ZnIn4P4S(11-20) (R3m, no. 160), 8.2 Å thick film / SCAN+rVV10 / electron affinity: 3.96 eV
InGa2N2As(11-20) (P3m1, no. 156), 7.1 Å thick film / HSE06 / electron affinity: 4.19 eV
YTaO4(100) (I41md, no. 109), 10.4 Å thick film / rMS-RPBEl / electron affinity: 3.35 eV
Mo3Re2S7Te3 (Cm), sheet, 1 layer / HSE06+D3(BJ) (remark: doubtful: this k-mesh is coarse for a metal) / electron affinity: 4.80 eV